Calculated properties

1. first transition state in the aqueous cleavage of the Si-Si bond of Si(SiH3)2(OH)-SiH3 (a cluster model of silicon) by OH⁻, 1 further explicit water, etchant at 1 mol/L, associative path; at this point: Si-O forms and H transfer: ωB97M-V/SMD//B3LYP-D4 Si-Si Wiberg bond order (bond to the leaving group) 0.95, intrinsic atomic orbital (IAO) charge on the Si center 0.58 e, partial charge on the leaving silicon from intrinsic atomic orbital analysis 0.36 e, bond order (Wiberg) of the nascent Si–O bond 0.11
2. aqueous-phase Si(OH)2F-SiH3, before the bond indicated by the dash is attacked: ωB97M-V/SMD//B3LYP-D4 Si-Si Wiberg bond order (bond to the leaving group) 0.92, intrinsic atomic orbital (IAO) charge on the Si center 1.60 e, partial charge on the leaving silicon from intrinsic atomic orbital analysis 0.32 e, HOMO eigenvalue -10.541 eV, E_LUMO (possibly a diffuse state) 0.741 eV
3. the first transition state in the aqueous cleavage of the Si-Si bond of SiHF2-SiH3 (a cluster model of silicon) by HF2⁻, 3 further explicit waters, etchant at 1 mol/L, associative path; at this point: Si-F forms: ωB97M-V/SMD//B3LYP-D4 Si-Si Wiberg bond order (bond to the leaving group) 0.95, intrinsic atomic orbital (IAO) charge on the Si center 1.32 e, partial charge on the leaving silicon from intrinsic atomic orbital analysis 0.35 e, bond order (Wiberg) of the nascent Si–F bond 0.17
4. second transition state in the aqueous oxidation of the Si-Si bond of Si(SiH3)(NH2)(OH)-SiH3 (a cluster model of silicon with nitrogen) by H2O2, 3 further explicit waters, etchant at 1 mol/L, multistep oxidation; at this point: Si-O forms, Si-Si breaks, O-O breaks and H transfer: ωB97M-V/SMD//B3LYP-D4 Si-Si Wiberg bond order (bond to the leaving group) 0.63, intrinsic atomic orbital (IAO) charge on the Si center 1.14 e, partial charge on the leaving silicon from intrinsic atomic orbital analysis 0.37 e
5. first transition state in the aqueous cleavage of the Si-Si bond of Si(SiH3)(OH)2-SiH3 (a cluster model of silicon) by water, 3 further explicit waters, in pure water, direct path with no adduct; at this point: Si-O forms, Si-Si breaks and H transfer: ωB97M-V/SMD//B3LYP-D4 Si-Si Wiberg bond order (bond to the leaving group) 0.29, intrinsic atomic orbital (IAO) charge on the Si center 1.41 e, partial charge on the leaving silicon from intrinsic atomic orbital analysis -0.20 e, bond order (Wiberg) of the nascent Si–O bond 0.62
6. the second transition state in the aqueous oxidation of the Si-Si bond of Si(OH)F-Si on an edge of a ten-atom cage cut from silicon and capped with H, as on a (100) face (a cluster model of silicon) by H2O2, 3 further explicit waters, etchant at 1 mol/L, multistep oxidation; at this point: Si-O forms, Si-Si breaks, O-O breaks and H transfer: ωB97M-V/SMD//B3LYP-D4 Si-Si Wiberg bond order (bond to the leaving group) 0.68, intrinsic atomic orbital (IAO) charge on the Si center 1.26 e, partial charge on the leaving silicon from intrinsic atomic orbital analysis -0.05 e
7. first transition state in the aqueous cleavage of the Si-Si bond of Si(SiH3)(CH3)(OH)-SiH3 (a cluster model of silicon with carbon) by HF2⁻, 3 further explicit waters, etchant at 1 mol/L, associative path; at this point: Si-F forms: ωB97M-V/SMD//B3LYP-D4 Si-Si Wiberg bond order (bond to the leaving group) 0.93, intrinsic atomic orbital (IAO) charge on the Si center 1.00 e, partial charge on the leaving silicon from intrinsic atomic orbital analysis 0.34 e, bond order (Wiberg) of the nascent Si–F bond 0.22
8. first transition state in the aqueous oxidation of the Si-Si bond of Si(OH)3-SiH3 (a cluster model of silicon) by HO2⁻, no further explicit waters, etchant at 1 mol/L, multistep oxidation; at this point: Si-O forms and H transfer: ωB97M-V/SMD//B3LYP-D4 Si-Si Wiberg bond order (bond to the leaving group) 0.88, intrinsic atomic orbital (IAO) charge on the Si center 1.55 e, partial charge on the leaving silicon from intrinsic atomic orbital analysis 0.28 e, bond order (Wiberg) of the nascent Si–O bond 0.10